{"formula": "reaction Cu(P(CH3)3)Cp(g) + 15/2 N2O(g) → Cu(s) + P(CH3)3(g) + 5 CO(g) + 15/2 N2(g) + 5/2 H2O(g)", "xc": "ωB97M(2) with measured sublimation enthalpies", "remark": "the same calculation in ωB97M-V missed its lab check", "reaction enthalpy at 298 K [eV]": -19.42}
{"formula": "reaction Ni(acac)2(g) + 6 (CH3)2NNH2(g) → Ni(s) + 3 C2H2(g) + 12 HCN(g) + 4 CO(g) + 22 H2(g)", "case": "acac: acetylacetonate", "xc": "ωB97M-V with measured sublimation enthalpies", "remark": "this method missed its lab check", "reaction enthalpy at 298 K [eV]": 23.77}
{"formula": "reaction W((CH3)3CN)2(N(CH3)2)2(g) + 6 H2O2(g) → W(s) + 12 CO(g) + 21 H2(g) + 2 N2(g)", "xc": "ωB97M(2) with measured sublimation enthalpies", "remark": "the same calculation in ωB97M-V missed its lab check", "reaction enthalpy at 298 K [eV]": -2.63}
{"formula": "reaction 2 Ru(Me-amd)2(CO)2(g) + 3 SiH3N(CH3)2(g) → Ru2Si3(s) + 4 CH3NCCH2(g) + 3 CH3NCH2(g) + 4 HCN(g) + 4 CO(g) + 12 H2(g)", "case": "Me-amd: N,N'-dimethylacetamidinate", "xc": "ωB97M(2) with measured sublimation enthalpies and rev-vdW-DF2's formation energy of the solid", "remark": "the same calculation in ωB97M-V missed its lab check", "reaction enthalpy at 298 K [eV]": 15.75}
{"formula": "the reaction MoOCl4(g) + 3 SiH3CH3(g) → MoSi2(s) + SiCl4(g) + CO(g) + 5 H2(g) + 2 CH4(g)", "xc": "CCSD(T) with measured sublimation enthalpies and rev-vdW-DF2's formation energy of the solid", "reaction enthalpy at 298 K [eV]": -4.46}
{"formula": "reaction Ru(CH2CHCHCH2)(PhEt)(g) + 9 H2(g) → Ru(s) + 7/2 C2H4(g) + 5 CH4(g)", "case": "PhEt: ethylbenzene", "xc": "ωB97M(2) with measured sublimation enthalpies", "remark": "the same calculation in ωB97M-V missed its lab check", "reaction enthalpy at 298 K [eV]": -3.80}
{"formula": "the reaction Sc(MeCp)3(g) + 3 [Al(CH3)2Cl]2(g) → Al3Sc(s) + 3 Al(CH3)Cl2(g) + 9/2 cyclo[C(CH2)CHCHCHCH](g) + 21/2 H2(g)", "xc": "CCSD(T) with measured sublimation enthalpies and rev-vdW-DF2's formation energy of the solid", "reaction enthalpy at 298 K [eV]": 15.05}
{"formula": "reaction Ir(CH2CHCH2)3(g) → Ir(s) + CH2CCH2(g) + 3 C2H2(g) + 5/2 H2(g)", "xc": "ωB97M-V with measured sublimation enthalpies", "remark": "this method missed its lab check", "reaction enthalpy at 298 K [eV]": 6.75}
{"formula": "the reaction ScCp2Cl(g) + 5/14 Si3H8(g) → ScSi(s) + 2 CpH(g) + 1/14 SiCl2(g) + 6/7 HCl(g)", "xc": "ωB97M(2) with measured sublimation enthalpies and rev-vdW-DF2's formation energy of the solid", "remark": "the same calculation in ωB97M-V missed its lab check", "reaction enthalpy at 298 K [eV]": 2.46}
{"formula": "the reaction PtF6(g) + 3/2 Si2H6(g) → Pt(s) + 3 SiF2(g) + 9/2 H2(g)", "xc": "ωB97M-V with measured sublimation enthalpies", "remark": "this method missed its lab check", "reaction enthalpy at 298 K [eV]": -15.15}
{"formula": "the reaction 2 Ta(CH3)3Cl2(g) + 13/4 [AlH(CH3)2]2(g) → Ta2Al(s) + 3/2 Al(CH3)3(g) + 4 Al(CH3)2Cl(g) + 13/2 CH4(g)", "xc": "CCSD(T) with measured sublimation enthalpies and rev-vdW-DF2's formation energy of the solid", "reaction enthalpy at 298 K [eV]": -5.80}
{"formula": "reaction 6 AlH3(N(CH3)3)(g) + 1/3 Ru3(CO)12(g) → RuAl6(s) + 6 N(CH3)3(g) + 4 CO(g) + 9 H2(g)", "xc": "ωB97M-V with measured sublimation enthalpies and rev-vdW-DF2's formation energy of the solid", "remark": "this method missed its lab check", "reaction enthalpy at 298 K [eV]": 0.25}